Computed values

## VOF (space group Pnma, #62), (0 0 1) surface plane, t_film = 10.3 Å
HSE06 results
surface energy γ: 2.18 J/m2

## Sn5Ge6Si5 (space group P3m1), neutral Sn vacancy (next to 3 Ge and 1 Si), 64-atom cell
HISS results
near-Fermi-level density of states (DOS, window half-width ≈ 0.4 eV): 0.098 states/eV per atom

## Ge₇C (space group P4̄3m, #215), neutral Ge vacancy (next to 1 C), supercell size: 32 atoms
GFN1-xTB (tight binding) results
near-Fermi-level density of states (DOS, window half-width ≈ 0.4 eV): 0.347 states/eV per atom

## TiCoPtGa (space group R3m, #160), Si dopant on a Ga site, 1 out of 8
PBEsol results
lattice constant a: 4.255 Å
cell length c: 10.40 Å
average nearest-neighbor distance at the 8-coordinate dopant site: 2.530 Å
ΔV/V (per-atom volumes): -0.324 %